{"formula": "Al3AsS3", "sg": "Cmc21", "case": "Ge-on-As substitution (GeAs)", "xc": "r²SCAN+rVV10, against HSE06's band edges", "dopant acceptor level above the valence-band top [eV]": 1.01, "defect's deepest level, from the nearer band edge [eV]": 1.01}
{"formula": "Al4As2Se4Zn", "sg": "C222", "case": "Be-on-Al substitution (BeAl)", "xc": "r²SCAN+rVV10, against HSE06's band edges", "dopant acceptor level above the valence-band top [eV]": 0.55, "defect's deepest level, from the nearer band edge [eV]": 0.55}
{"formula": "BaHgO2", "sg": "P6322", "case": "K-on-Ba substitution (KBa)", "xc": "r²SCAN+rVV10, against HSE06's band edges", "dopant acceptor level above the valence-band top [eV]": 0.71, "defect's deepest level, from the nearer band edge [eV]": 0.71}
{"formula": "orthorhombic LaGaO3", "sg": "Pnma", "case": "Zn on Ga's site", "xc": "r²SCAN, against HSE06's band edges", "dopant acceptor level above the valence-band top [eV]": 1.18, "defect's deepest level, from the nearer band edge [eV]": 1.18}
{"formula": "O12Sn4TiZr3", "sg": "R-3", "case": "N-on-O substitution (NO)", "xc": "r²SCAN+rVV10, against HSE06's band edges", "dopant acceptor level above the valence-band top [eV]": 0.27, "defect's deepest level, from the nearer band edge [eV]": 0.27}
{"formula": "Li3Ag2AuGa4Al2O12", "sg": "C2/m", "case": "Zn on Ga's site", "xc": "a hydrogen-like model (on r²SCAN's band mass)", "remark": "a hydrogen-like estimate", "dopant acceptor level above the valence-band top [eV]": 0.06, "defect's deepest level, from the nearer band edge [eV]": 0.06}
{"formula": "SrSiN2", "sg": "P21/c", "case": "B on Si's site", "xc": "r²SCAN, against HSE06's band edges", "dopant acceptor level above the valence-band top [eV]": 0.91, "defect's deepest level, from the nearer band edge [eV]": 0.91}
{"formula": "Ca3GeS4", "sg": "Pmn21", "case": "P-on-S substitution (PS)", "xc": "r²SCAN, against HSE06's band edges", "dopant acceptor level above the valence-band top [eV]": 0.24, "defect's deepest level, from the nearer band edge [eV]": 0.24}
{"formula": "Al6As4S3", "sg": "Cmc21", "case": "Ge-on-As substitution (GeAs)", "xc": "r²SCAN+rVV10, against HSE06's band edges", "dopant acceptor level above the valence-band top [eV]": 0.76, "defect's deepest level, from the nearer band edge [eV]": 0.76}
{"formula": "Cl3HfI3Mg", "sg": "R3", "case": "S-on-Cl substitution (SCl)", "xc": "r²SCAN+rVV10, against HSE06's band edges", "dopant acceptor level above the valence-band top [eV]": 1.08, "defect's deepest level, from the nearer band edge [eV]": 1.08}
{"formula": "S3ScY", "sg": "Pnma", "case": "Mg-on-Sc substitution (MgSc)", "xc": "r²SCAN, against HSE06's band edges", "dopant acceptor level above the valence-band top [eV]": 0.09, "defect's deepest level, from the nearer band edge [eV]": 0.09}
{"formula": "La4O7Se3Si2", "sg": "I41/amd", "case": "N-on-O substitution (NO)", "xc": "r²SCAN, against HSE06's band edges", "dopant acceptor level above the valence-band top [eV]": 0.59, "defect's deepest level, from the nearer band edge [eV]": 0.59}